First-principles data

* Al3GaO4 (space group P1): r2SCAN Al–neighbour distance averaged over the 3 closest atoms 1.799 Å
* orthorhombic ordered RbAl0.25Ga0.75Si0.5Ge0.5 (space group Imm2, no. 44): r2SCAN Al–neighbour distance averaged over the 3 closest atoms 2.452 Å
* Ag2Al2S3Te (space group C2): r2SCAN Al–neighbour distance averaged over the 3 closest atoms 2.269 Å